Simulation summary

[r²SCAN] Ca3 La3 Sn4 (space group #38): atomic volume = 33 Å^3/atom
[r²SCAN] Cr1 Ni1 Pd2 (space group #123): Im ε_inter at ħω = 3 eV = 12, Im ε_inter at ħω = 5 eV = 6.7
[r²SCAN+rVV10] Rb2 S5 Si2 (space group #15): E_hull = 0.0 meV atom⁻¹, E_coh = 4.14 eV per atom, crystallographic density Dx = 2.62 g cm⁻³
[r²SCAN] Au1 O2 Sr1 (space group #12): linear pressure coefficient of Eg = 0.8 meV/GPa, computed slope of Eg versus the natural logarithm of volume = -0.07 eV, computed volume deformation potential of the minimum direct band gap = -1.54 eV, bulk modulus B = 91.5 GPa
[r²SCAN shifted to the HSE06 gap] O7 Sr2 Ta2 (space group #12): refractive index along a* (λ = 589 nm) = 1.77, refractive index nc at 589 nm = 1.79, refractive index along the b axis at 589 nm = 1.82
[r²SCAN+rVV10] Dy3 Er1 S8 Tl4 (space group #166): nearest-neighbour bond length d(Er–S) = 2.72 Å, nearest-neighbour bond length d(Dy–S) = 2.74 Å, nearest-neighbour bond length d(Tl–S) = 3.20 Å
[r²SCAN+rVV10] Co1 Sn3 Te1 (space group #4): Co atomic magnetic moment μ(Co) = 0.08 Bohr magnetons
[r²SCAN] C1 La1 Ru2 Zn2 (space group #123): lanthanum 5d density of states at the Fermi energy per eV per lanthanum atom = 0.80, lanthanum 4f density of states at the Fermi energy per eV per lanthanum atom = 0.10, ruthenium 4d density of states at the Fermi energy per eV per ruthenium atom = 0.50, zinc 3d density of states at the Fermi energy per eV per zinc atom = 0.015, carbon 2p density of states at the Fermi energy per eV per carbon atom = 0.15
[r²SCAN] Au5 Cu6 Zn1 (space group #71): electronic density of states at the Fermi level N(EF) = 0.27 per eV per atom
[r²SCAN] Li4 Nb1 O12 Ta3 (space group #146): elastic constant C11 = 232 GPa, elastic constant C12 = 56.8 GPa, elastic constant C13 = 80.4 GPa, elastic constant C33 = 273 GPa, elastic constant C44 = 84.6 GPa, elastic constant C14 = 1.4 GPa
[r²SCAN+rVV10] C14H12MnN2O4S (space group #2): asymptotic Curie temperature = -62 K
[r²SCAN] Cr3 N1 Rh1 (space group #221): maximum spin moment within an atomic sphere = 2.32 Bohr magnetons